exchange reaction TiBr4(g) + Al(C2H5)3(g) → Ti(C2H5)Br3(g) + Al(C2H5)2Br(g) / PBE0-D3(BJ)//ωB97X-D3(BJ) (remark: not checked against measurements) / TS enthalpy at 298 K relative to separated reactants (singlet pathway, step 2 of 2) -24.1 kJ mol⁻¹
exchange reaction WF6(g) + AlCl3(g) → WClF5(g) + AlCl2F(g) / PBE0-D3(BJ)//ωB97X-D3(BJ) (remark: not checked against measurements; a lower saddle may exist) / TS enthalpy at 298 K relative to separated reactants (singlet pathway, step 2 of 2) 38.9 kJ mol⁻¹
the gas-phase reaction SiCl(CH3)3 + Si(NH2)(OSiH3)3 → Si(CH3)3(NHSi(OSiH3)3) + HCl, second reactant: a molecular model of an amino group on oxide; surface modeled: silicon oxynitride / r2SCAN-D4//ωB97X-D3(BJ) (remark: not checked against measurements) / TS enthalpy at 298 K relative to separated reactants (singlet pathway, step 1 of 2) 78.4 kJ mol⁻¹
gas-phase addition Ta((CH3)3CN)(N(CH3)2)3 + BH3 → TaH(BH2NC(CH3)3)(N(CH3)2)3 / ωB97M-V//ωB97X-D3(BJ) (remark: not checked against measurements; part of the path wasn't followed, so the barrier may be higher) / TS enthalpy at 298 K relative to separated reactants (singlet pathway, step 2 of 2) -100.6 kJ mol⁻¹
oxidative addition reaction RhCl(PF3) + SiH2Cl2 → RhH(SiHCl2)Cl(PF3) in the gas phase / ωB97M-V//ωB97X-D3(BJ) (remark: this method missed its lab check on activation energies; a lower saddle may exist; one step's saddle wasn't found in DFT) / enthalpy of the transition state at 298 K relative to the separated reactants for step 2 of 2 on the triplet pathway 49.6 kJ mol⁻¹
gas-phase ligand exchange SiH2Cl2 + Al(N(CH3)2)3 → SiHCl2N(CH3)2 + AlH(N(CH3)2)2 / PW6B95-D3(BJ)//ωB97X-D3(BJ) (remark: not checked against measurements; a lower saddle may exist) / TS enthalpy at 298 K relative to separated reactants (singlet pathway, step 1 of 2) -11.7 kJ mol⁻¹
gas-phase oxidative addition MoCp(CO)(NO) + H2 → MoH2Cp(CO)(NO) / ωB97M-V//ωB97X-D3(BJ) (ωB97X-V for some structures) (remark: this method missed its lab check on activation energies) / transition-state enthalpy at 298 K (relative to the separated reactants, quintet path, step 2 of 2) 160.7 kJ/mol
the gas-phase abstraction MoO2I2 + SiCl3 → MoO2I + SiCl3I / r2SCAN-D4//ωB97X-D3(BJ) (remark: the same calculation in ωB97M-V missed its lab check on activation energies; the saddle lies below the separated products; part of the path wasn't followed, so the barrier may be higher) / transition-state enthalpy at 298 K (relative to the separated reactants, doublet path) -10.6 kJ/mol
gas-phase protolysis Mo(CH2CHCH2)Cp(CO)2 + HCl → MoCpCl(CO)2 + CH3CHCH2 / PW6B95-D3(BJ)//ωB97X-D3(BJ) (remark: the same calculation in ωB97M-V missed its lab check on activation energies) / TS enthalpy at 298 K relative to separated reactants (singlet pathway, step 1 of 2) 76.2 kJ mol⁻¹
gas-phase ligand exchange Cu(iPr-amd) + SiH3N(CH3)2 → Cu(N(CH3)2) + SiH3N(C(CH3)(NCH(CH3)2))(CH(CH3)2), iPr-amd: N,N'-diisopropylacetamidinate / PBE0-D3(BJ)//ωB97X-D3(BJ) (remark: not checked against measurements) / TS enthalpy at 298 K relative to separated reactants (singlet pathway, step 1 of 2) -74.7 kJ mol⁻¹
gas-phase ligand exchange Ir(MeCp)(chd) + AlH3 → IrH(chd) + AlH2(MeCp), chd: 1,3-cyclohexadiene / ωB97M-V//ωB97X-D3(BJ) (remark: not checked against measurements) / TS enthalpy at 298 K relative to separated reactants (singlet pathway, step 1 of 2) 29.1 kJ mol⁻¹
the gas-phase oxidative addition RhCl3 + H2 → RhH2Cl3 / ωB97M-V//ωB97X-D3(BJ) (remark: this method missed its lab check on activation energies; a ground state's spin is unsure; one step's saddle wasn't found in DFT; a far lower saddle may exist) / TS enthalpy at 298 K relative to separated reactants (singlet pathway, step 2 of 2) 9.5 kJ mol⁻¹
gas-phase ligand exchange CoCp2 + AlH3 → CoHCp + AlH2Cp / PBE0-D3(BJ)//ωB97X-D3(BJ) (remark: not checked against measurements; one step's saddle wasn't found in DFT) / transition-state enthalpy at 298 K (relative to the separated reactants, doublet path, step 1 of 2) 18.5 kJ/mol
gas-phase silylation Ir(Me-amd)(CO)2 + SiH4 → Ir(SiH3)(CO)2 + HMe-amd, HMe-amd: N,N'-dimethylacetamidine, Me-amd: N,N'-dimethylacetamidinate / PBE0-D3(BJ)//ωB97X-D3(BJ) (remark: not checked against measurements) / TS enthalpy at 298 K relative to separated reactants (singlet pathway, step 1 of 2) 30.8 kJ mol⁻¹
gas-phase ligand exchange Ti(N(CH3)2)3Cp + AlH3 → TiH(N(CH3)2)2Cp + AlH2(N(CH3)2) / ωB97M-V//ωB97X-D3(BJ) (remark: not checked against measurements; the saddle lies below the separated products; part of the path wasn't followed, so the barrier may be higher) / ΔH‡(298 K) from separated reactants on the singlet surface -98.9 kJ mol⁻¹
the gas-phase silylation Ir(CH2CHCHCH2)Cp + SiH4 → Ir(CH2CHCHCH2)(SiH3) + CpH / ωB97M-V//ωB97X-D3(BJ) (remark: not checked against measurements) / TS enthalpy at 298 K relative to separated reactants (singlet pathway, step 2 of 2) 113.2 kJ mol⁻¹